According to r²SCAN, the point defect Al_Zn in triclinic BaZn₂B₂O₆ [P1̄, no. 2] (1 out of 6) has an a-axis length of 4.964 Å, a b-axis lattice constant of 5.063 Å, a unit-cell edge length c of 6.938 Å, a mean dopant–neighbour distance over the 4 closest atoms of 1.756 Å and a change in cell volume per atom of -0.590 %.
According to r²SCAN, monoclinic In₃Al₃N₅P [Cm, no. 8] has an a-axis length of 12.85 Å, a b-axis lattice constant of 3.408 Å and a unit-cell edge length c of 8.214 Å.
At the r²SCAN level, the point defect Al_Ga in beta-copper gallium oxide (1 out of 8) shows an a-axis length of 5.332 Å, a b-axis lattice constant of 6.479 Å, a unit-cell edge length c of 5.406 Å, a mean dopant–neighbour distance over the 4 closest atoms of 1.773 Å and a change in cell volume per atom of -0.799 %.
At the r²SCAN level, hexagonal HfTa₂AlC₂ [P6₃/mmc, no. 194] shows an a-axis length of 3.146 Å and a unit-cell edge length c of 19.19 Å.
According to r²SCAN, the point defect Cu_Au in tetragonal Mg₂YAu₂ [I4/mmm, no. 139] (1 out of 10) has an a-axis length of 4.092 Å, a unit-cell edge length c of 12.63 Å, a mean dopant–neighbour distance over the 5 closest atoms of 2.677 Å and a change in cell volume per atom of -0.801 %.
At the r²SCAN level, the point defect S_N in trigonal Ti₃CAsN [P3̄m1, no. 164] (1 out of 8) shows an a-axis length of 3.175 Å, a unit-cell edge length c of 16.73 Å, a mean dopant–neighbour distance over the 6 closest atoms of 2.342 Å and a change in cell volume per atom of 2.134 %.
According to PBEsol, a (110)-cut slab of Ca₄Al₂N (slab thickness of about 8 Å, surface indexed in the ordered cell) has an a-axis length of 6.775 Å, a b-axis lattice constant of 28.39 Å, a mean nearest-neighbor separation of 2.411 Å and a thickness d from the bottommost to the topmost atom of 7.489 Å.
At the r²SCAN level, the point defect W_Sc (next to 2 As and 3 S) in monoclinic Sc₈As₄S₃ [C2/m, no. 12] (1 out of 16) shows an a-axis length of 10.57 Å, a b-axis lattice constant of 10.59 Å, a unit-cell edge length c of 7.470 Å, a mean dopant–neighbour distance over the 5 closest atoms of 2.563 Å and a change in cell volume per atom of -1.609 %.